{"formula": "clean α-Al2O3(0001) surface", "case": "ordered monolayer of the sulfonic acid C8H18O3S (R-SO3H → RSO3* + H*, R = octyl, H* on a surface anion), grafting density 5.11 molecules/nm², 1 per simulation cell", "xc": "rev-vdW-DF2", "remark": "this kind of calculation missed its lab check; such changes were mostly too negative", "change in work function after coating, taken as the vacuum-level step with band bending neglected [eV]": -2.09}
{"formula": "H2 adsorbed on Si-terminated ZrSi2(021) (axes c < a < b)", "xc": "rev-vdW-DF2", "remark": "this method missed its lab check", "adsorption energy, with more negative values meaning stronger binding [eV]": -0.14}
{"formula": "Co_6 on graphene", "case": "lowest-energy structure lying parallel to the surface", "xc": "r²SCAN+rVV10", "d_min(Co-Co) in the cluster [Å]": 2.29, "d_min to surface C [Å]": 2.03, "cluster charge by Bader (QTAIM) partitioning [e]": 1.49, "cluster net spin magnetic moment from Hirshfeld analysis [Bohr magnetons]": 11.1, "cluster–substrate binding energy excluding the relaxation of the detached cluster (positive = bound) [eV]": 1.15}
{"formula": "single gas-phase pair of neutral Co and Ta atoms", "case": "lowest-lying state found, central collision (b = 0), energy in the centre-of-mass frame", "xc": "scalar-relativistic ωB97M-V", "remark": "not checked against measurements", "minimum approach distance at an energy of 300 eV [Å]": 0.841, "minimum approach distance at an energy of 1000 eV [Å]": 0.639, "minimum approach distance at an energy of 3000 eV [Å]": 0.4648}
{"formula": "Pd", "sg": "Fm-3m", "case": "S trapped at a vacancy, S next to 8 Pd, including the vacancy's formation, S taken from S2 gas", "xc": "r²SCAN", "remark": "not checked against measurements; run without spin, though r2SCAN would give the crystal moments", "heat of solution without zero-point correction [eV]": -0.58, "dissolution energy including zero-point vibrational energy [eV]": -0.57}
{"formula": "Zn in place of one Si atom 1.5 Å below the Si-terminated IrSi(011) surface", "case": "axes b < a < c", "xc": "rev-vdW-DF2", "Zn height above the topmost atoms of the clean surface [Å]": -1.64, "off-center displacement of Zn [Å]": 0.16, "r(Zn–nearest Ir) [Å]": 2.54, "r(Zn–nearest Si) [Å]": 2.58, "Bader net atomic charge Q(Zn) [e]": 0.41, "maximum relaxation distance of any host atom [Å]": 0.20}
{"formula": "Co substituting for Si at the Σ3 (112)[1-10] symmetric tilt grain boundary in fluorite CoSi2", "case": "substituting for Si 2.1 Å from the boundary plane, one antisite atom per 1.04 nm²", "xc": "r²SCAN", "remark": "not checked against measurements", "segregation energy relative to a substitutional site in bulk CoSi2 (negative = favorable segregation) [eV]": -0.28}
{"formula": "single gas-phase pair of neutral Mn and Pb atoms", "case": "lowest-lying state found, central collision (b = 0), energy in the centre-of-mass frame", "xc": "scalar-relativistic CCSD(T)", "remark": "not checked against measurements; lacks spin-orbit coupling, which matters here", "minimum approach distance at an energy of 1 eV [Å]": 2.113, "minimum approach distance at an energy of 3 eV [Å]": 1.963, "minimum approach distance at an energy of 10 eV [Å]": 1.721, "minimum approach distance at an energy of 30 eV [Å]": 1.463, "minimum approach distance at an energy of 100 eV [Å]": 1.164}